Simulation summary

formula, system, method, remark, oxygen-17 quadrupolar coupling C_Q [MHz]
low-density non-crystalline InGaZnO₄ (mass density 5.53 g/cm³), "O atom (bonded to 1 In, 1 Ga and 1 Zn at 1.82 to 2.14 Å), quenched, defect-free, sample ID 6", r2SCAN with semicore states, "such values missed their lab check; a learned potential made the glass; the sign means little, as η is near 1", 4.72